First-principles data

compound, space group, method, remark, heat of formation [eV per atom]
Fe2IrB3, R32, LDA, doubtful: it includes the strain energy of another functional's geometry, -0.30